Formula, Symmetry, Theory, Remark, Result
CrMn3Se6, #148, r²SCAN, -, largest atomic moment 4.08 μB; magnetisation 0.83 T; size of the spin polarisation at Fermi level 100 %; lead of parallel spins over the best other order 54 meV per magnetic atom
Ta2CoZn2O8, #15, r²SCAN, the magnetic order is undecided, largest atomic moment 2.57 μB; magnetisation 0.24 T; lead of parallel spins over the best other order 0.0 meV per magnetic atom
ScGdSi, #139, r²SCAN, -, largest atomic moment 7.32 μB; magnetisation 1.35 T; size of the spin polarisation at Fermi level 59 %; lead of parallel spins over the best other order 61 meV per magnetic atom
Ba6Na, #2, r²SCAN, the magnetic order is undecided, largest atomic moment 0.12 μB; magnetisation 0.02 T; size of the spin polarisation at Fermi level 19 %
MnC6H2O4N2·2H2O, #2, r²SCAN, -, largest atomic moment 4.21 μB; magnetisation 0.00 T; lead of parallel spins over the best other order -1 meV per magnetic atom
Mn12Ge5, R32, r²SCAN, the magnetic order is undecided, largest atomic moment 3.72 μB; magnetisation 0.65 T; size of the spin polarisation at Fermi level 19 %; lead of parallel spins over the best other order -80 meV per magnetic atom
Cd2MnTe3, P3m1, r²SCAN, -, largest atomic moment 4.41 μB; magnetisation 0.00 T; lead of parallel spins over the best other order -40 meV per magnetic atom
MnY3O7, #20, r²SCAN, -, largest atomic moment 2.50 μB; magnetisation 0.00 T; lead of parallel spins over the best other order -5 meV per magnetic atom